Calculated properties

1. RhCo2NiAl4 (R-3m), Pb substituting for Al (8-fold site), 6.25% Pb: r²SCAN density of states within about 0.4 eV of the Fermi level 0.256 states/eV per atom, spin polarisation near the Fermi level 23.61 %, net spin moment of the cell 7.972 μB, largest spin moment on one atom 1.056 μB
2. chalcopyrite MgGeAs$_2$, Ge-site Se, 1/8 substitution: TASK calculated widest gap near the Fermi level 0.756 eV, calculated gap between filled and empty levels 0.756 eV
3. Pd$_3$CuGa$_2$ (C2/c): HSE12s density of states within about 0.4 eV of the Fermi level 0.214 states/eV per atom
4. Ti$_3$Ir(110) surface (Fm-3m), t$_{film}$ = 4.4 Å: r²SCAN density of states within about 0.2 eV of the Fermi level 1.676 states/eV per atom
5. Mo4Cr3 (I4/mmm), (100) surface, 6.0 Å film: HISS (remark: doubtful: it includes the strain energy of another functional's geometry) surface energy 3.7 J/m2
6. LaCu$_6$In$_6$ (C2/m), Cu-site Mn (site 1 of 2), 1/12 substitution: BLYP (remark: doubtful: it includes the strain energy of another functional's geometry) substitution energy 0.3 eV
7. Ga$_5$Al$_3$Sb$_8$ (Cmm2), neutral Al antisite on the Ga site (site 1 of 4), 32 atoms/cell: AM05 calculated widest gap near the Fermi level 0.547 eV, calculated gap between filled and empty levels 0.547 eV
8. Rh$_5$Sn$_3$ (Cmmm), Sn-site Sb (8-fold site), 1/12 substitution: r2SCAN+SOC (remark: doubtful: it includes the strain energy of another functional's geometry) substitution energy 0.1 eV